DFT results

When Al2ScYN4 [Cmmm, No. 65] is calculated with PET-OMat-S (machine-learned potential) (remark: doubtful: the cell and its end members may not have kept one structure), the formation energy referenced to the Cmmm phases of YSc3N4 and YAl3N4 is 158.1 meV per atom.
We ran SevenNet-l3i5 (machine-learned potential) on YSc2AlN4 [P2/m] (remark: doubtful: the cell and its end members may not have kept one structure) and found that its formation energy referenced to the Cmmm phases of YSc3N4 and YAl3N4 is 79.55 meV per atom.